We ran PBEsol on a (010)-cut slab of BeZnTe$_2$ (beryllium zinc telluride) (about 8 Å thick ({11-20} on the underlying hexagonal axes)) and found that its electron affinity χ is 3.2 eV.
We ran PBEsol on sodium diselenide (11-20) (P6$_3$/mmc, No. 194) (11.6 Å film) and found that its electron affinity χ is 3.6 eV.
We ran HSE06 on a (001) film of Sr2NF (about 13 Å thick, with Br for the outermost F) and found that its electron affinity χ is 2.2 eV.
When LiTiSi$_2$O$_6$ (110) (C2/c, No. 15) (12.6 Å film) is calculated with HSEsol, the electron affinity χ is 2.9 eV.
When Ga$_2$GeTe (110) (I-42d, No. 122) (16.8 Å film) is calculated with WC, the electron affinity χ is 3.9 eV.
When Al$_5$P$_2$Sb$_3$ (100) (I-4m2, No. 119) (8.3 Å film) is calculated with HSE12s, the electron affinity χ is 4.1 eV.
We ran r2SCAN+D3(BJ) on a nanosheet of Hf$_2$SnSe$_6$ (hafnium tin selenide) (C2/m, No. 12) (1 layer) and found that its electron affinity χ is 5.4 eV.
We ran PBEsol on nickel(II) tungstate (010) (P2/c, No. 13) (16.9 Å film) (remark: not the ground state) and found that its electron affinity χ is 6.8 eV.